At the r²SCAN level, Mn2In2Ge (space group P-3m1) shows a density of 7.02 g/cm³, an energy above competing phases of 73 meV/atom, a cohesive energy of 3.07 eV/atom and a states at Fermi level of 0.52 per eV per atom.
At the the study of doping limits (r2SCAN, against HSE06's band edges) level, chalcopyrite copper aluminum diselenide (space group I-42d) shows a p-type doping limit above the valence-band top of -0.29 eV and a n-type doping limit below the conduction-band bottom of 1.137 eV.
According to r²SCAN, Sr2La2O5 (space group Cmcm) has a mean surface energy of the equilibrium shape of 0.78 J/m², a share of the equilibrium shape on its main form of face of 43 %, a flatness of the equilibrium shape of 1.11, an elongation of the equilibrium shape of 1.071, a sphericity of the equilibrium shape of 0.87 and a formation energy of a 5 nm particle of -3.194 eV per atom.
According to r²SCAN, rhombohedral VFeCo4Ga2 (space group R-3m) has a computed band gap of 0.00 eV.
According to r²SCAN, ScAlCO (space group R-3m) has an electronic permittivity by r2SCAN of 7.83.
According to the study of adsorption in HSE06+D4 (starting from r2SCAN+rVV10's structures), the (001) surface of monoclinic Tl2ZrTe3 (space group P2_1/m) (remark: at this coverage) has an adsorption energy of H by HSE06+D4 of 1.05 eV.
According to r²SCAN, the neutral Cu vacancy (V_Cu) in monoclinic KCu3Se2 (space group C2/m) has a change of the net moment by a vacancy of 0.00 μB.
According to HSE06, stannite copper zinc germanium sulfide (space group I-42m) has a computed band gap of 1.70 eV. In the lab, it shows a band gap of 2.25 eV (stannite, 300 K, direct).